DFT results

When Na<sub>2</sub>Li<sub>2</sub>NpO<sub>4</sub> [C2/m, No. 12] is calculated with r²SCAN, the V/N is 13.3 Å^3/atom.
When NaCoAsO<sub>4</sub> [R-3, No. 148] is calculated with r2SCAN+U shifted to the HSE06 gap, the RI (long-wavelength limit) is 1.71, the high-frequency relative permittivity is 2.94, the real refractive index (589 nm) is 1.74, the long-wavelength birefringence is 0.021, the birefringence at a wavelength of 589 nm is 0.024 and the Abbe number is 36.